First-principles data

Within HISS + transition-state theory with a kT/h prefactor, a dangling bond on an O atom bonded to two Hf, near the interface between amorphous HfO2 and 1L WSe2 (1.5 Å into the amorphous HfO2 from interface 1, total charge 0, reaction: O-H + H′2 → O-H′ + HH′) (remark: one path at one site in one model; not checked against measurements) is found to have a log10(k_forward [s⁻¹]), ZPE included, at 125 °C of -11.5, a log10(k_forward [s⁻¹]), ZPE included, at 400 °C of -1.3, a zero-point-corrected log10 of the reverse reaction rate in s⁻¹ at 125 °C of -10.8 and a zero-point-corrected log10 of the reverse reaction rate in s⁻¹ at 400 °C of -0.9. The etch step (*Ge)3GeH + HCl(g) → (*Ge)3GeCl + H2(g) (HCl replacing H) on (111) surface of germanium with every outermost atom terminated by a single hydrogen atom (1.25 nm² cell) was studied in HSE06-D3(BJ)//r²SCAN+rVV10 (remark: its k-points omit Γ, so the gap may be too wide), where its theoretical band gap of the thin slab before the reaction step, including surface states equals 1.82 eV, its slab HOMO energy vs. vacuum before the reaction step equals -4.88 eV, its lowest unoccupied level of the slab relative to the vacuum level before reaction equals -3.06 eV, its theoretical thin-slab bandgap (transition state, surface states included) equals 1.65 eV, its theoretical E_g (thin slab with surface states, after the step, any gaseous product desorbed) equals 1.82 eV and its E_HOMO of the reacted slab (E_vac = 0, any gas product removed) equals -5.18 eV. Within a mean-field microkinetic model on RPBE//rev-vdW-DF2 (worse than guessing on published processes), thermal TaSi2 ALD with the tantalum precursor Ta((CH3)3CN)(N(CH3)2)3 pulsed before the co-reactant SiH3CH3 on silicon-terminated TaSi2(10-12) (doses: 10 Pa for 2 s then 100 Pa for 10 s, with 5 s purges) (remark: this model missed its lab check; growth from the precursor alone may be false; the model has no sink for the precursor's carbon, so any that stays limits growth; saturation is unsure, as dense layers rebuild the surface; no growth of TaSi2, with solid TaC favoured; that may be false, as this functional puts deposition too far uphill) is found to have a net growth per cycle of silicon at a deposition temperature of 100 °C of 0.00 atoms/nm² and a net growth per cycle of tantalum at a deposition temperature of 100 °C of 0.00 atoms/nm². Within optB88-vdW//rev-vdW-DF2, the reaction Ni(Me-amd)* + O* → Ni(CH3NC(CH3)NCH2)* + OH* on Ni(111) (Me-amd: N,N'-dimethylacetamidinate) (remark: this method puts whole depositions too far uphill) is found to have a Δ_rE for separately adsorbed species of 0.16 eV. (cyclopentadienyl)tris(dimethylamido)hafnium adsorbed on a full inhibitor layer of trimethoxy(phenyl)silane (bound by SiPh(OMe)3 → SiC9H13O3* + ½ H2; 1.3 per nm²) on bare W(110) (1.48 nm² cell) was studied in transition-state theory on rev-vdW-DF2//r²SCAN+rVV10 (remark: not checked against measurements; with estimated vibrations), where its Arrhenius activation energy for molecular desorption (250 °C) equals 0.92 eV, its log10 of the molecular desorption rate constant in s⁻¹ at 150 °C equals 8.1, its log10 of the molecular desorption rate constant in s⁻¹ at 250 °C equals 10.3 and its log10 of the molecular desorption rate constant in s⁻¹ at 350 °C equals 11.7. Within LDA, the rutile modification of TiO2 ((100) film clamped to the lattice of SnO2, space group Pnn2, the ideal rutile cell's axes) (remark: not checked against measurements) is found to have an a-axis lattice constant of 4.293 angstrom, a b lattice parameter of 4.724 angstrom, a cell parameter along the c axis of 3.192 angstrom and a V per formula unit of 32.37 Å3. Within r²SCAN ΔSCF on r²SCAN+rVV10 geometries, a surface Ru atom (bonded to 6 Al and 4 Ru, and to Si of the adsorbate; 0.1 Å above the adsorbate-free surface's top heavy atom; one of 2 alike) beside intact adsorbed SiF2 on bare RuAl(110) (coverage 1.00 per nm²) (remark: its lab check passed, but had no case like this; its calibration, in a metal, may not carry over) is found to have a Ru 3d5/2 core-level binding energy relative to E_F (calibrated against one experimental peak) of 278.74 eV. An O self-interstitial in c-indium(III) oxide (net spin 1 μB at charge -1 and 0 μB at charge -2) was studied in DD-r²SCAN (remark: one charge is never the lowest (negative U); the host also self-traps holes; such values missed their lab check), where its spectral width of the emission at T = 0 K (h⁺ capture, initial q = -2) equals 0.43 eV. Within r²SCAN+rVV10, HCl on NH2/H-terminated AlN(10-10), one NH2 per top Al and one H per top N (coverage 1.08 per nm², intact) (remark: at best metastable, as a reacted form is lower in r2SCAN+rVV10) is found to have a surface deformation energy of 0.00 eV, an E(adsorbate in adsorbed geometry) − E(relaxed free adsorbate) of 0.00 eV, an interaction energy of the deformed adsorbate and surface of -0.18 eV, a non-local dispersion part of the adsorption energy of -0.10 eV, a change in vibrational zero-point energy (ZPE) due to adsorption of 0.03 eV and a highest harmonic vibrational frequency of the adsorbate of 2925 cm^-1. the gas-phase reaction TiCp2Me2 + NH3 → TiCpMe2(NH2) + CpH was studied in transition-state theory on CCSD(T)//PBE0-D3(BJ) (remark: not checked against measurements; the barrier from the reactants' complex may be much higher), where its lg(k′/s⁻¹) at 200 °C and 100 Pa coreactant partial pressure, pseudo-first-order equals -14.1, its lg(k′/s⁻¹) at 300 °C and 100 Pa coreactant partial pressure, pseudo-first-order equals -11.1 and its lg(k′/s⁻¹) at 400 °C and 100 Pa coreactant partial pressure, pseudo-first-order equals -8.9. Within LDA, m-phase ZrO2 (P21/c) containing calcium at 3.12% and molybdenum at 3.12% of all cations (stress-free, one quasi-random Zr30CaMoO64 cell) (remark: not checked against measurements) is found to have an energy referenced to the polar Pca21 structure of -34.7 meV per formula unit. Within r²SCAN+rVV10, the reaction Si-Si + H2 → Si-H + H-Si of one molecule with one Si-Si bond in amorphous SiC:H with a hydrogen content of 42 at.% (simulation cell Si40C44H60) (at one 2.41 Å bond picked as typical, with the attacked Si bonded to 3 C and 1 Si, and the leaving Si to 3 C and 1 Si at angles of 100°, 104° and 118° to the bond, at the transition state) (remark: the glass is a bond-switching model; other bonds change too; the highest of 4 saddles; the search may have missed a lower form) is found to have an atoms-in-molecules (AIM) charge on the Si undergoing attack of 2.70 e, an AIM charge on the departing silicon atom of 2.10 e, a partial charge (Bader) on the attacking H of the molecule of -0.68 e and a transferred-H Bader charge of -0.44 e. Within HSE06, a Cu interstitial defect in monoclinic hafnia (in its lowest form at each charge) (remark: not checked against measurements) is found to have a defect level E(+1/-1) − E_v, hydrostatic strain with ΔV/V₀ = -1.5% of 4.906 eV, a defect level E(+1/-1) − E_v, hydrostatic strain with ΔV/V₀ = +1.5% of 4.815 eV, a defect level E(+1/-1) − E_v, (001) biaxial strain of -2% of 5.024 eV, a defect level E(+1/-1) − E_v, (001) biaxial strain of +2% of 4.763 eV, a Fermi level above E_V at which the stable charge state changes between +1 and -1, at -1% strain under uniaxial stress along [100] of 4.913 eV and a Fermi level above E_V at which the stable charge state changes between +1 and -1, at +1% strain under uniaxial stress along [100] of 4.789 eV. Within ωB97M-V/C-PCM//B3LYP-D4 with no outer waters, the addition of one C3H3N2⁻ ligand to [Cu(H2O)4]⁺ in water to form neutral [Cu(C3H4N2)(OH)] with loss of 3 H2O (ligand, in any protonation state: imidazole) (remark: the same calculation in ωB97M-V/SMD missed its lab check) is found to have a log10 K_assoc at T = 25 °C of 18.5. A Co substitutional in body-centered cubic tantalum metal was studied in RPBE (remark: the same calculation in PBEsol missed its lab check), where its V_rel equals -8.0 Å3, its biaxial strain coefficient of the formation energy, (110) plane, tensile strain positive equals 92 meV/% and its dE_f/dε (uniaxial stress ∥ [100], tensile ε > 0) equals 23 meV/%. Within HSE06-D3(BJ)//r²SCAN+rVV10, the reaction GeH4(g) + H* → GeH3* + H2(g) (exchange with a surface group; the molecule's Ge atom gives one of its own H atoms to the leaving group, and takes the surface's) at a surface Si atom on H/Si(001)-(2×1) (2.36 nm² cell) (remark: not checked against measurements) is found to have an activation energy from the adsorbed state of 2.16 eV, a saddle-point energy relative to the separated reactants of 1.86 eV, an E_b,rev referenced to the adsorbed products of 2.32 eV and an overall kinetic barrier for reaction and desorption (largest cumulative climb between any state and a later one) of 2.16 eV.